DFT results

orthorhombic ZnPd5Ca6 in Immm, no. 71 was studied in DFT (r2SCAN), where its volume-normalised absorption cross-section of a small spherical particle in water over 400–700 nm equals 40 μm²/μm³ and its volume-normalised absorption cross-section of a small spherical particle in water over 700–1350 nm equals 3.6 μm²/μm³.

MoGaAl in P-1 was studied in DFT (r2SCAN), where its volume-normalised absorption cross-section of a small spherical particle in water over 400–700 nm equals 10 μm²/μm³ and its volume-normalised absorption cross-section of a small spherical particle in water over 700–1350 nm equals 3.8 μm²/μm³.

orthorhombic PtW3Ta4 in Pmmm, no. 47 was studied in DFT (r2SCAN), where its volume-normalised absorption cross-section of a small spherical particle in water over 400–700 nm equals 13 μm²/μm³ and its volume-normalised absorption cross-section of a small spherical particle in water over 700–1350 nm equals 3.2 μm²/μm³.

orthorhombic Pt6Pd5Nb in Immm, no. 71 was studied in DFT (r2SCAN), where its volume-normalised absorption cross-section of a small spherical particle in water over 400–700 nm equals 11 μm²/μm³ and its volume-normalised absorption cross-section of a small spherical particle in water over 700–1350 nm equals 2.8 μm²/μm³.

orthorhombic Au8Ag2Ta in Immm, no. 71 was studied in DFT (r2SCAN), where its volume-normalised absorption cross-section of a small spherical particle in water over 400–700 nm equals 14 μm²/μm³ and its volume-normalised absorption cross-section of a small spherical particle in water over 700–1350 nm equals 3.8 μm²/μm³.

orthorhombic Zn6PtNi in Fmmm, no. 69 was studied in DFT (r2SCAN), where its volume-normalised absorption cross-section of a small spherical particle in water over 400–700 nm equals 16 μm²/μm³ and its volume-normalised absorption cross-section of a small spherical particle in water over 700–1350 nm equals 3.2 μm²/μm³.

CaY2CBi in P4/mmm was studied in DFT (r2SCAN), where its volume-normalised absorption cross-section of a small spherical particle in water over 400–700 nm equals 12 μm²/μm³ and its volume-normalised absorption cross-section of a small spherical particle in water over 700–1350 nm equals 11 μm²/μm³.

orthorhombic Pd4Sc2LuSi4 in Immm, no. 71 was studied in DFT (r2SCAN), where its volume-normalised absorption cross-section of a small spherical particle in water over 400–700 nm equals 13 μm²/μm³ and its volume-normalised absorption cross-section of a small spherical particle in water over 700–1350 nm equals 4.9 μm²/μm³.